Mo1 Nb2 Si2 (space group P4/mbm) by PET-OMat-S (machine-learned potential) → lowest zone-centre optic mode frequency (negative when imaginary) 117.1 cm⁻¹
Mg2 Pb4 Se5 Te1 (space group P-3m1) by vdW-DF3-opt2 → formation energy from the elements -0.72 eV/atom
Ba2 Nb5 O9 (space group P4/mmm), (100) in-plane biaxial strain of +1.5% by SevenNet-l3i5 (machine-learned potential) → E_strain 6.560 meV per atom, average in-plane normal stress (+ tensile, − compressive) 4.878 GPa
ordered In0.25Al0.75As (space group I4/mmm) by GFN1-xTB (tight binding) → elastic stiffness coefficient c11 251.2 GPa, elastic stiffness coefficient c12 24.38 GPa, elastic stiffness coefficient c13 13.18 GPa, elastic stiffness coefficient c33 250.5 GPa, elastic stiffness coefficient c44 -6.48 GPa
Ge1 Pb5 S3 Se3 (space group P4/mmm) by PET-MAD-S 1.6 (machine-learned potential) (remark: without LO-TO splitting) → highest optical phonon frequency at Γ 197 cm⁻¹
Al2 Cu4 Ga1 In1 S8 (space group Amm2), uniaxial [100] strain of -2% by PBE0-1/3 → theoretical energy gap 3.39 eV
Pb1 Pd2 (space group P63/mmc), (0001) in-plane biaxial strain of +2% by DFT (r2SCAN) → E_strain 10.81 meV per atom, average in-plane normal stress (+ tensile, − compressive) 4.536 GPa
Al3 Ga2 In1 P6 (space group R3) by DFT (PBEsol) → hole effective mass mh* harmonically averaged over directions 0.313 m_0, GH 44.11 GPa, Hill-averaged Young's modulus 112.3 GPa, elastic stiffness coefficient c11 147.6 GPa, elastic stiffness coefficient c12 57.11 GPa
Hg2 Y3 (space group P4/mmm), at a pressure of 6 GPa by r2SCAN+rVV10 → density of states within about 0.2 eV of the Fermi energy 0.940 states/eV per atom
L12 Ni3Fe (space group Pm-3m), +1.5% biaxial strain in the (111) plane by DFT (r2SCAN) → lattice parameter a 3.540 Å, ρ_calc 8.686 g/cm^3, average nearest-neighbor distance 2.484 Å, shortest Ni–neighbor distance in the first coordination shell 2.484 Å, longest Ni–X distance (X = first-shell neighbor) 2.522 Å, εzz (z normal to the (111) plane) -0.811 %; vs measured: unstrained Ni3Fe (L1_2, Pm-3m): a = 3.54 Å
Ru8 W1 (space group I4/mmm) by hybrid DFT (HSE06) → formation energy from the elements 0.12 eV/atom
Pt3AgRh4 (space group P2/m) by DFT (PBEsol) → average volume per atom 14.5 Å³ per atom
Cu12 In1 Sn2 (space group I4/m) by PET-OMAD-S (machine-learned potential) (remark: without LO-TO splitting) → highest optical phonon frequency at Γ 202 cm⁻¹
MnFePtNi5 (space group Amm2), +3% uniaxial strain along [100] by DFT (LDA) → density of states within about 0.2 eV of the Fermi energy 0.816 states/eV per atom, spin polarization near EF -24.91 %, largest local spin magnetic moment μ_spin 3.268 μB
Ba2BiSbO6 (space group C2/m) by HSE06@PBE → theoretical energy gap 2.72 eV
C2H6N4Se2 (space group P21/c), (001) in-plane biaxial strain of +1.5% by rVV10 → hole effective mass mh* harmonically averaged over directions 1.244 m_0, E_strain 0.451 meV per atom, average in-plane normal stress (+ tensile, − compressive) 0.399 GPa